Formula	Space group	Case	Functional	Seebeck coefficient α with DOS-proportional scattering at an n-type carrier density of 10²⁰ cm⁻³ and 600 K [uV/K]	p-type Seebeck coefficient S (10²⁰ cm⁻³, 600 K, DOS-proportional scattering) [uV/K]
ordered PbTe$_{0.5}$S$_{0.5}$	R$\bar{3}$m, No. 166	temperature: 600, bands: hse06, doping: 20	Boltzmann transport with scattering in proportion to the density of states (r2SCAN's bands fitted to HSE06's, with spin-orbit coupling)	-26	7
chalcopyrite ZnSiAs2	I-42d	temperature: 600, bands: hse06, doping: 20	Boltzmann transport with scattering in proportion to the density of states (r2SCAN's bands fitted to HSE06's, with spin-orbit coupling)	-129	93
Bi$_{2}$SnTe$_{4}$	R$\bar{3}$m, No. 166	temperature: 600, bands: hse06, doping: 20	Boltzmann transport with scattering in proportion to the density of states (r2SCAN's bands fitted to HSE06's, with spin-orbit coupling)	-64	33